First-principles data

HISS run on an O vacancy with added N near the interface of amorphous HfO2 on amorphous In3GaZn2O8, 0.5 Å into the amorphous In3GaZn2O8 from interface 1 (remark: one site in one model; includes a wider rearrangement of the stack; the same calculation in HSE06 missed its lab check) finished: trap energy E_T − E_V for the +4/+3 transition, with respect to the a-In3GaZn2O8 valence band = 1.86 eV, trap energy E_T − E_V for the +3/0 transition, with respect to the a-In3GaZn2O8 valence band = 1.91 eV
DFT-HSE06 run on defect complex of Al_In and H near the interface of amorphous Al2O3 on amorphous In3GaZn2O8, depth in a-Al2O3 = 0.1 Å, relative to interface 1 (remark: one site in one model; the glass itself may hold the carrier; includes a wider rearrangement of the stack; its depth differs with its charge; this method missed its lab check) finished: trap energy E_T − E_V for the +3/+1 transition, with respect to the a-In3GaZn2O8 valence band = 0.81 eV